DFT results

- hexagonal La2O3, Hf–Al defect pair (HfLa–AlLa), defect charge -1, C1 point symmetry: RPBE at r²SCAN's lattice mean Al–O distance (defect Al to 4 O neighbours) 1.806 Å